Computed values

At the PBEsol level, ordered Mg$_{0.5}$Cd$_{0.5}$Te in P$\bar{4}$m2, No. 115 shows a mean electron effective mass of 0.12 electron masses. At the r²SCAN+D3(BJ) level, HgGaBr$_4$ in P$\bar{1}$, No. 2 shows a mean electron effective mass of 1.25 electron masses.